{"compound": "Y4Au2O", "space_group": "P21/m", "method": "r2SCAN", "plasma frequency [eV]": 2.29, "rms electron group velocity at EF [×10⁵ m/s]": 2.32, "resistivity–mean free path product (ρλ) [×10⁻¹⁶ Ω m²]": 25.3, "lowest free-carrier plasma energy [eV]": 1.65, "plasma frequency along the direction where it is highest [eV]": 2.95, "best-axis ρλ [×10⁻¹⁶ Ω m²]": 18.6}